- Ti diffusion within the Σ5 symmetric tilt grain boundary with (310) boundary plane and [001] tilt axis in fcc Rh: RPBE (remark: the same calculation in r2SCAN missed its lab check) segregation energy from the energetically most favorable site in bulk rhodium (negative if exothermic) -0.15 eV